Computed values

crystal & symmetry & theory & magnetic moment [μB per atom] \\
\hline
Li9Hf27N32 (lithium hafnium nitride) & #166 & r2SCAN meta-GGA & 0.0 \\
Nb5V7O30 & Pm & r2SCAN+rVV10 & 0.0 \\
La12AgBiMg5Pt5O36 & #2 & HSEsol & 0.0 \\
Hf2TaSe6 (hafnium tantalum selenide) & #162 & r2SCAN+rVV10 & 0.0 \\
Na2Te2O7 & Imma & r2SCAN meta-GGA & 0.0 \\
AlTaO4 (aluminum tantalum oxide) & #65 & PBE0 & 0.0 \\
La2Tl intermetallic & #187 & r2SCAN meta-GGA & 0.0 \\
K40Cu7GaO16Se8 & #44 & HSE06 hybrid DFT & 0.0 \\